Relaxed structures from a DFT study of the aqueous cleavage of the Si-Si bond of Si(OH)3-SiH(SiH3)2 (a cluster model of silicon) by water; 3 further explicit waters

They can include metastable forms and fragments. Learned potentials proposed many of the starting structures.

The reactants' complex (18 H, 7 O and 4 Si atoms, singlet), relaxed in B3LYP-D4 in a continuum of water:
29
pbc="F F F"
O 0.578 1.282 -0.404
Si -0.078 0.96 1.084
O -1.384 1.905 1.382
O 1.018 1.389 2.218
Si -0.612 -1.324 1.178
Si -2.532 -1.802 -0.086
Si 1.159 -2.611 0.335
O 3.219 0.561 -0.79
O 3.475 0.334 1.928
O -1.176 1.093 -2.479
O -3.13 1.964 -0.683
H -0.001 1.184 -1.201
H -2.53 1.708 -1.419
H 1.924 0.976 2.177
H -0.881 -1.733 2.587
H -3.711 -1.05 0.416
H -2.317 -1.44 -1.512
H -2.849 -3.255 -0.026
H 0.819 -4.06 0.345
H 2.399 -2.424 1.135
H 1.443 -2.213 -1.069
H 2.279 0.855 -0.75
H 3.707 1.317 -1.15
H 3.493 -0.61 2.146
H 3.498 0.368 0.939
H -0.966 1.615 -3.27
H -1.338 0.191 -2.803
H -3.429 2.861 -0.9
H -2.079 1.956 0.673

The products' complex (18 H, 7 O and 4 Si atoms, singlet), relaxed in B3LYP-D4 in a continuum of water:
29
pbc="F F F"
O -0.459 0.192 0.166
Si -0.743 -0.829 1.398
O -2.14 -1.642 1.159
O 0.558 -1.853 1.433
Si -0.692 0.598 -2.885
Si 0.096 -1.57 -2.438
Si -2.775 1.003 -1.875
O 1.831 1.556 0.585
O -0.951 -0.086 2.831
O 3.082 -0.835 0.773
O 0.884 1.874 3.172
H 0.357 0.752 0.209
H -2.217 -2.194 0.366
H 0.609 -2.505 2.149
H -0.816 0.782 -4.361
H -0.872 -2.333 -1.608
H 1.405 -1.539 -1.739
H 0.283 -2.33 -3.706
H -3.302 -0.223 -1.226
H -3.773 1.429 -2.897
H -2.69 2.085 -0.86
H 2.218 2.193 -0.034
H 1.285 1.914 2.272
H 0.488 2.747 3.312
H -0.312 0.648 3.039
H 2.441 0.773 0.61
H 3.662 -0.929 1.544
H 2.244 -1.283 1.027
H 0.301 1.601 -2.416

An intermediate (18 H, 7 O and 4 Si atoms, singlet), relaxed in B3LYP-D4 in a continuum of water:
29
pbc="F F F"
O 0.519 -1.874 1.83
Si 1.053 -0.626 0.756
O 1.4 0.425 2.024
O 2.297 -1.469 0.013
Si -0.98 -0.402 -0.401
Si -2.762 -0.368 1.121
Si -1.191 -2.297 -1.766
O 1.828 0.891 -0.368
O 0.551 3.25 -0.273
O 2.047 0.145 -2.956
O -0.132 2.721 2.307
H 0.219 -2.701 1.427
H 1.256 0.005 2.887
H 2.37 -2.386 0.317
H -1.083 0.798 -1.279
H -2.57 0.7 2.142
H -4.064 -0.114 0.445
H -2.864 -1.668 1.836
H -2.522 -2.395 -2.425
H -0.153 -2.282 -2.836
H -0.987 -3.528 -0.954
H 1.345 1.766 -0.35
H 1.917 0.64 -1.326
H -0.223 3.221 -0.856
H 0.187 3.17 0.645
H 1.6 0.763 -3.556
H 1.59 -0.701 -3.092
H 0.397 1.89 2.257
H -1.047 2.424 2.431

An intermediate (18 H, 7 O and 4 Si atoms, singlet), relaxed in B3LYP-D4 in a continuum of water:
29
pbc="F F F"
O -0.039 0.168 -2.048
Si -1.336 1.016 -1.546
O -1.499 2.403 -2.395
O -1.265 1.507 0
Si 2.271 -0.44 0.305
Si 2.139 0.145 2.579
Si 2.893 1.675 -0.521
O -1.755 -0.357 1.957
O -0.455 -2.184 0.605
O -1.953 -2.633 -1.385
O -2.605 -0.009 -1.817
H 0.586 -0.193 -1.369
H -1.47 2.368 -3.362
H -1.447 0.861 0.723
H 3.615 -1.136 0.276
H 3.301 0.874 3.182
H 0.954 1.024 2.827
H 1.931 -1.046 3.462
H 3.197 1.655 -1.985
H 4.087 2.317 0.115
H 1.782 2.661 -0.361
H -2.694 -0.537 2.132
H -1.363 -0.141 2.82
H 0.395 -1.674 0.327
H -0.984 -1.532 1.172
H -1.476 -2.967 -2.162
H -1.027 -2.388 -0.245
H -2.274 -1.733 -1.637
H -3.509 0.299 -1.65

An intermediate (18 H, 7 O and 4 Si atoms, singlet), relaxed in B3LYP-D4 in a continuum of water:
29
pbc="F F F"
O 1.456 -0.641 -0.974
Si 0.079 -0.101 -0.024
O 0.886 -0.396 1.478
O 0.281 1.496 -0.603
Si -1.164 -1.812 -1.085
Si -1.671 -1.097 -3.26
Si 0.018 -3.826 -1.287
O 2.32 2.856 0.666
O -1.103 2.468 2.621
O -1.367 0.483 0.873
O 1.332 1.773 2.786
H 2.192 -0.012 -1.02
H 1.73 -0.854 1.343
H -0.44 2.085 -0.333
H -2.469 -2.118 -0.421
H -0.417 -0.849 -4.022
H -2.444 0.176 -3.246
H -2.471 -2.091 -4.029
H 1.106 -3.705 -2.295
H 0.647 -4.223 0.004
H -0.859 -4.954 -1.713
H 2.198 3.813 0.56
H 1.645 2.434 0.077
H -1.303 1.723 1.975
H 0.365 2.143 2.842
H -1.65 2.298 3.403
H -1.877 -0.226 1.29
H 1.789 2.309 2.042
H 1.194 0.848 2.355
